First-principles data

Q: What does PBE give for monoclinic GeSi2N4 (Pm, monoclinic) (at 20 gigapascals)?
A: The distance from silicon to the furthest atom in its first coordination sphere is 1.736 Å and the ΔV/V is -7.956 %.

Q: What does PBE give for PtNi3GeSi3 (Pm) (+1.6% biaxial strain in the (001) plane)?
A: The distance from silicon to the furthest atom in its first coordination sphere is 2.896 Å and the strain perpendicular to the (001) plane is -1.700 %.

Task: estimate the PBEsol result for SiSn (Cm) (-2% biaxial strain in the (100) plane).
Answer: distance from silicon to the furthest atom in its first coordination sphere 2.653 Å and strain perpendicular to the (100) plane 1.122 %

Q: What does PBEsol give for monoclinic SiGe (P2_1/m, monoclinic) ((001) in-plane biaxial strain of -2%)?
A: The distance from silicon to the furthest atom in its first coordination sphere is 2.393 Å and the strain perpendicular to the (001) plane is 1.082 %.

Task: estimate the PBE result for orthorhombic Sn2GeSiO8 (Imm2, orthorhombic).
Answer: distance from silicon to the furthest atom in its first coordination sphere 1.984 Å

Q: What does PBEsol give for orthorhombic Si2CN4 (Aea2, orthorhombic) ((001) in-plane biaxial strain of +2.4%)?
A: The distance from silicon to the furthest atom in its first coordination sphere is 1.761 Å and the strain perpendicular to the (001) plane is -1.404 %.

Q: What does PBEsol give for thortveitite-type In2Si2O7 (at 6 gigapascals)?
A: The distance from silicon to the furthest atom in its first coordination sphere is 1.635 Å and the ΔV/V is -3.493 %.

Task: estimate the PBEsol result for Ni2Si (Pnma).
Answer: distance from silicon to the furthest atom in its first coordination sphere 2.663 Å

Task: estimate the PBEsol result for monoclinic Ge3Si3N8 (C2, monoclinic) ((100) in-plane biaxial strain of -3%).
Answer: distance from silicon to the furthest atom in its first coordination sphere 1.753 Å and strain perpendicular to the (100) plane 3.526 %

Q: What does PBEsol give for orthorhombic SnSiO4 (Cmmm, orthorhombic) ((001) in-plane biaxial strain of -0.5%)?
A: The distance from silicon to the furthest atom in its first coordination sphere is 1.868 Å and the strain perpendicular to the (001) plane is 0.338 %.

Task: estimate the PBEsol result for Si2N2O (Cmc21) (-1.2% biaxial strain in the (010) plane).
Answer: distance from silicon to the furthest atom in its first coordination sphere 1.730 Å and strain perpendicular to the (010) plane 0.540 %

Task: estimate the PBEsol result for triclinic GeSnSi4N8 (P1, triclinic) (uniaxially strained by -2.4% along [100]).
Answer: distance from silicon to the furthest atom in its first coordination sphere 1.809 Å and ⟨ε⊥⟩ 0.506 %